## NbS2 (niobium disulphide) (P63/mmc, No. 194), V_S×, 24 atoms/cell
GFN1-xTB (tight binding) results
near-Fermi-level density of states (DOS, window half-width ≈ 0.4 eV): 0.944 states/eV per atom

## LiC6(10-10) surface (P6/mmm, No. 191), 7.5 Å thick film
GGA-PBEsol results
surface formation energy: 4.05 J/m^2